Computed values

[r2SCAN] Al-for-Ni substitution at the (111) twin interface in MnP-type NiSi, substitutional at the most compressed Ni site, one solute per 1.14 nm² (remark: not checked against measurements): impurity segregation energy with respect to a substitutional lattice site in bulk NiSi (negative if bound) = -0.09 eV
[r2SCAN+rVV10] Pnma NiSi(010) ∥ bilayer graphene coincidence interface with As on an Si site, substituting for Si 1.4 Å from the interface plane, one solute atom per 1.13 nm², matched at 4:21 surface cells, rotated by 12.6°, graphene strained by 2.4% and 1% (remark: not checked against measurements; an idealized interface, with no sites tried inside the graphene): impurity segregation energy with respect to a substitutional lattice site in bulk NiSi (negative if bound) = -0.97 eV
[RPBE] C substituting for Si at the coincidence interface of Pnma NiSi(010) with Ta-terminated WC-type TaN(0001), one solute atom per 1.42 nm², matched at 5:19 surface cells, rotated by 7.4°, TaN strained by 3.5% and -3% (remark: not checked against measurements; an idealized interface, with no sites tried inside the TaN; the solute relaxes over 1 Å off that site): segregation energy at the most stable site, relative to a substitutional site in bulk NiSi (negative = favorable segregation) = -2.43 eV